First-principles data

ferroelectric orthorhombic HfO2, complex of an O vacancy and a Zr-for-Hf substitution, charge +1, spin 1/2, on the O site with 3 Hf at a mean 2.10 Å, about C1 symmetry, nucleus: Hf with 6 O at 2.01 to 2.22 Å, 3.92 Å from the atom with the most spin by PBEsol on HSE06 geometries (remark: the electron may be partly the host's own; the isotropic part lacks core polarization) -> isotropic hyperfine coupling constant of ¹⁷⁷Hf 55.1 MHz, ¹⁷⁷Hf anisotropic hyperfine parameter b (A∥ = a + 2b) 7.40 MHz